| formula | system | functional | remark | min E_seg vs. substitutional solute in bulk Mo (E_seg < 0: segregation favored) [eV] |
|---|---|---|---|---|
| In at the Σ11 (332)[1-10] symmetric tilt grain boundary in bcc Mo | one solute atom per 0.93 nm² | r²SCAN | this method missed its lab check | -0.74 |